DFT results

At the DFT (r2SCAN) level, a Ga atom (bonded to 4 O; 3.98 Å from the defect) at an O vacancy with one H 2.1 Å away (charge +1; as H on metal; the missing O was bonded to 3 Ga; the metals nearest to the vacant site are Ga at 1.9 Å, Ga at 2.2 Å, Ga at 2.4 Å, Zn at 2.6 Å and Zn at 2.7 Å) in amorphous Ga-Zn-O with Ga:Zn = 1:2 (remark: such values missed their lab check; a learned potential made the glass) shows a ⁷¹Ga quadrupole coupling constant (C_Q) of 23.0 MHz and an asymmetry ηQ of the quadrupole coupling tensor of 0.34.

At the HSE06 on r²SCAN+rVV10 geometries level, anatase TiO2 with 2 Sc for Ti and 1 Mo for Ti in 16 formula units (lowest arrangement found, stress-free) (remark: the same calculation in r2SCAN+rVV10 missed its lab check; the rutile cell can't hold a distortion that may lower it; these methods wrongly put other TiO2 phases below rutile) shows an energy relative to rutile of -86.5 meV per formula unit.

According to r²SCAN+rVV10, the reaction O-Ti(NMe2)3* + H2O → O-Ti(NMe2)2(OH)* + HNMe2 (co-reactant's ligand exchange; following O-H* + Ti(NMe2)4 → O-Ti(NMe2)3* + HNMe2; the grafted Ti is bonded to two O of the surface) on hydroxylated monoclinic ZrO2(-111), with 4.5 bridging OH per nm² (1.33 nm² cell) has an energy of the slab's highest occupied state with respect to vacuum prior to reaction of -4.98 eV, a vacuum-referenced LUMO level of the slab prior to the reaction of -1.93 eV and an out-of-plane dipole moment change per cell from the starting surface to the transition state (outward positive) of 0.07 e Å.

According to r²SCAN+rVV10, zinc blende GaN with Li on 12.5% of the cation sites and P on 12.5% of the cation sites (stress-free, one quasi-random Ga36Li6P6N48 cell) has a volume per cation of 21.79 Å^3.